CoSeS (P213) by r2SCAN meta-GGA → net magnetic moment 0.33 μB per atom